3C-silicon carbide (space group F-43m) by HSE06 (partly with r2SCAN force constants) + Boltzmann transport (3- and 4-phonon and isotope scattering) (remark: only informally compared with measurements) => phonon thermal conductivity kph at 300 K for a Casimir length of 20 nm 39.0 W m-1 K-1, phonon thermal conductivity kph at 300 K for a Casimir length of 100 nm 120 W m-1 K-1, phonon thermal conductivity kph at 300 K for a Casimir length of 1000 nm 304 W m-1 K-1
corundum-type gallium(III) oxide, C_Ga defect, charge +1, C relaxed off the site, no free-carrier scattering, 1e20 defects/cm³ by r2SCAN + T-matrix and Boltzmann transport (remark: this method missed its lab check on dopants that give free carriers; the defect's scattering is probably a little low) => lattice thermal conductivity perpendicular to the c axis at 300 K 12.9 W m-1 K-1, κL ∥ c at 300 K 13.7 W m-1 K-1